First-principles data

[r²SCAN+rVV10] palladium bismuth sulfide (Pd₃Bi₂S₂) (C2/m, monoclinic): formation energy = -0.4 eV per atom
[r²SCAN] SrCoGa4 (Pmma), (012) surface, no spin: work function = 3.8 eV
[r²SCAN] ErMnAl intermetallic (Imma, orthorhombic): density = 7.09 g/cm³, energy above competing phases = -17 meV/atom, states at Fermi level = 0.77 per eV per atom
[r²SCAN+rVV10, with independent particles] TmPdP (Pnma): film's extinction coefficient k at 193 nm = 1.72, film's refractive index n at 193 nm = 2.05